Simulation summary

## Y2ON [I41/amd]
r2SCAN meta-GGA results
density: 6.08 g/cm^3
energy relative to competing phases: 34 meV atom⁻¹
cohesive energy: 6.55 eV atom⁻¹
density of states at the Fermi level: 0.23 per eV per atom

## PbLaBi3Nb2O11Te [P21]
r2SCAN meta-GGA results
density: 8.19 g/cm^3
cohesive energy: 5.32 eV atom⁻¹

## Hf3O2 [R-3c]
r2SCAN meta-GGA results
density: 13.59 g/cm^3
energy relative to competing phases: 159 meV atom⁻¹
cohesive energy: 7.10 eV atom⁻¹
density of states at the Fermi level: 0.13 per eV per atom

## zinc-blende AlAs [F-43m]
DFT (PBEsol) results
density: 3.70 g/cm^3
energy relative to competing phases: -437 meV atom⁻¹
observed: density = 3.7 g/cm³